| Compound | Space group | Case | Functional | Remark | E_surf [J/m^2] |
|---|---|---|---|---|---|
| Ti4Tl2O9(100) surface | C2/m | - | DFT-r2SCAN | - | 0.13 |
| GaSc2Ge(111) surface | Amm2 | - | DFT-r2SCAN | - | 1.21 |
| Al2MoO6 | P42/mnm | (211) surface | DFT-r2SCAN | - | 1.00 |
| Cu2CdO4 | I41/amd | (105) surface | r2SCAN+U | may be polar | 0.90 |
| A15 V3Sb(110) surface | - | - | DFT-r2SCAN | - | 2.31 |
| AgHgS | C2/m | (110) surface | DFT-r2SCAN | - | 0.27 |
| TcMg3N4(120) surface | Pmn2_1 | - | DFT-r2SCAN | - | 1.26 |
| Cd3TeSe2(001) surface | Fdd2 | - | r2SCAN+rVV10 | - | 0.52 |
| Co17Y2(11-23) surface | R-3m | - | DFT-r2SCAN | - | 2.16 |
| spinel Fe2ZnO4(100) surface | Fd-3m | - | DFT-r2SCAN | may be polar | 1.19 |
| Heusler InCu2Tb(110) surface | - | - | r2SCAN+rVV10 | - | 1.58 |
| scheelite-type ReNaO4(213) surface | - | - | DFT-r2SCAN | - | 0.24 |
| lambda-Fe2Mo(11-21) surface | - | - | DFT-r2SCAN | - | 2.74 |
| Al2Ag10Ca(010) surface | Fmmm | - | DFT-r2SCAN | - | 1.01 |
| Sc2GeAs(010) surface | Cmcm | - | DFT-r2SCAN | - | 0.85 |
| Mg2ZnAs2 | P3m1 | (11-20) surface | r2SCAN+rVV10 | - | 0.90 |
| Rh3LaP(100) surface | P4mm | - | DFT-r2SCAN | - | 1.72 |
| Ti2ScN2(131) surface | C2/m | - | DFT-r2SCAN | - | 1.65 |
| Cu2PbO2(110) surface | C2/c | - | r2SCAN+rVV10 | - | 0.73 |
| ZrMnSi2 | Immm | (101) surface | DFT-PBEsol | - | 2.24 |
| Y2PbTe4(001) surface | P2/m | - | r2SCAN+rVV10 | - | 0.30 |
| Ga2CaAs2(001) surface | P2/m | - | DFT-r2SCAN | - | 0.50 |
| HgCl2(211) surface | Pnma | - | r2SCAN+rVV10 | - | 0.22 |
| LiNb10O18 | P21/c | (100) surface | DFT-r2SCAN | - | 1.25 |
| ZnSnAsP | I212121 | (110) surface | r2SCAN+rVV10 | - | 0.87 |
| Ga2BiP | I-42d | (211) surface | DFT-r2SCAN | - | 0.61 |
| GaScO3(01-12) surface | R-3 | - | DFT-r2SCAN | - | 1.34 |
| ReGd2O5(111) surface | P4/n | - | DFT-r2SCAN | - | 1.05 |
| Mg6TiO8 | Fm-3m | (211) surface | r2SCAN+rVV10 | - | 2.24 |
| Sm2Ti2O7 | Fd-3m | (331) surface | DFT-r2SCAN | - | 1.16 |
| Al2CdO4(10-11) surface | R-3 | - | DFT-r2SCAN | perhaps lowered by a distortion | 1.44 |
| Ho2Ir2Si | C2/c | (101) surface | DFT-r2SCAN | - | 1.47 |